Simulation summary

MnNi5Pd2 (space group Immm, No. 71) | PBE | enthalpy of formation -0.01 eV atom⁻¹
Sr3FeOsO7 (space group I4mm) | r²SCAN+U | enthalpy of formation -2.41 eV atom⁻¹
FeCo2Ir2 (space group I4/mmm) | r2SCAN | enthalpy of formation -0.03 eV atom⁻¹
BaTl2 (space group P6_3/mmc, No. 194) | PBE | enthalpy of formation -0.40 eV atom⁻¹
BaPbZr2O6 (space group P4/mmm) | r2SCAN | enthalpy of formation -3.12 eV atom⁻¹
Ra2BaTeO6 (space group Pc, No. 7) | r2SCAN | enthalpy of formation -2.39 eV atom⁻¹
NaSn2Cl5 (space group I4/mcm, No. 140) | r²SCAN+rVV10 | enthalpy of formation -1.41 eV atom⁻¹
LiBiF6 (space group R-3, No. 148) | r²SCAN+rVV10 | enthalpy of formation -2.39 eV atom⁻¹
SmZn2 (space group Imma, No. 74) | PBE | enthalpy of formation -0.38 eV atom⁻¹
LiCu2PS4 (space group Pc) | r2SCAN | enthalpy of formation -0.60 eV atom⁻¹
LiNi2O4 (space group Imma) | r²SCAN+U | enthalpy of formation -1.03 eV atom⁻¹
LiSbS2 (space group C2/c, No. 15) | HSE06 | enthalpy of formation -0.72 eV atom⁻¹